Computed values

Compound, Symmetry, System, Method, Result
KMnF6, No. 166, -, r2SCAN meta-GGA, lattice constant a 7.262 Å; lattice constant c 7.094 Å; density 3.199 g/cm³; mean distance to the nearest neighbour 1.894 Å; mean distance from Mn to its 6 nearest neighbours 1.770 Å
perovskite zinc metagermanate, No. 62, "Ti substitutional on Ge (TiGe), doped with 25% titanium", HSE06 hybrid DFT, lattice constant a 5.109 Å; lattice constant b 7.344 Å; lattice constant c 5.012 Å; mean distance from the doped site to its 6 nearest neighbours 1.950 Å; change in volume per atom 1.702 %
ScCu4ZnAl2, No. 123, -, r2SCAN meta-GGA, lattice constant a 4.169 Å; lattice constant c 6.362 Å
AuSnSbTe3, No. 11, "Br substitutional on Te (BrTe) (next to 3 Au, 1 Sb and 2 Sn), sublattice concentration 1/12", DFT (PBEsol), lattice constant a 8.472 Å; lattice constant b 4.260 Å; lattice constant c 9.673 Å; mean distance from the doped site to its 6 nearest neighbours 3.446 Å; change in volume per atom -0.395 %
Ru2Co3Ni2, No. 8, -, DFT (PBEsol), lattice constant a 7.935 Å; lattice constant b 3.551 Å; lattice constant c 5.615 Å
PtNi2Cu3Al6, No. 99, "Ag substitutional on Ni (AgNi) (site 1 of 2), sublattice concentration 1/8", r2SCAN meta-GGA, lattice constant a 2.943 Å; lattice constant c 17.95 Å; mean distance from the doped site to its 14 nearest neighbours 2.743 Å; change in volume per atom 1.569 %
ScFe4Ga, No. 216, -, r2SCAN meta-GGA, lattice constant a 6.921 Å
In2Al3As5, Cm, -, HSE06 hybrid DFT, lattice constant a 13.70 Å; lattice constant b 4.134 Å; lattice constant c 10.13 Å; density 4.556 g/cm³; mean distance to the nearest neighbour 2.494 Å; β of the conventional cell 119.4 °
Cd4SnSTe2Se2, No. 12, -, r2SCAN meta-GGA, lattice constant a 13.07 Å; lattice constant b 5.874 Å; lattice constant c 9.290 Å; density 6.627 g/cm³; mean distance to the nearest neighbour 2.817 Å; mean distance from Sn to its 6 nearest neighbours 2.993 Å
WPO5, No. 15, -, r2SCAN meta-GGA, lattice constant a 7.127 Å; lattice constant b 7.841 Å; lattice constant c 7.274 Å
TiMoSiC3, No. 156, "Ge substitutional on C (GeC) (site 1 of 6), sublattice concentration 1/18", r2SCAN meta-GGA, lattice constant a 3.294 Å; lattice constant c 15.97 Å; mean distance from the doped site to its 4 nearest neighbours 2.425 Å; change in volume per atom 3.387 %
BaH2TeO2F4, No. 31, "Bi substitutional on Te (BiTe), sublattice concentration 1/4", HSE06 hybrid DFT, lattice constant a 8.384 Å; lattice constant b 7.082 Å; lattice constant c 4.754 Å; mean distance from the doped site to its 5 nearest neighbours 2.159 Å; change in volume per atom 0.473 %